Computed values

Calculations on the point defect Al_Si in sinoite (Si2N2O) (charge +1, spin 1, about C1 symmetry, nucleus: N with 2 Si at 1.76 to 1.77 Å and 1 Al at 1.90 Å, with the most spin, mean of 2 alike) with r2SCAN on HSE06 geometries yield a quadrupolar coupling constant C_Q for nitrogen-14 of 3.50 MHz and a ∫(ρ↑ − ρ↓) dV over the atom's Voronoi cell of 0.636 electrons.

Calculations on the V_N–H_i complex in beta-Si3N4 (charge -3, spin 1/2, on the N site with 3 Si at a mean 1.74 Å, about Cs symmetry, nucleus: N with 3 Si at 1.71 to 1.83 Å, 3.63 Å from the atom with the most spin, mean of 2 alike) with r2SCAN on HSE06 geometries yield a quadrupolar coupling constant C_Q for nitrogen-14 of -2.25 MHz and a ∫(ρ↑ − ρ↓) dV over the atom's Voronoi cell of 0.045 electrons.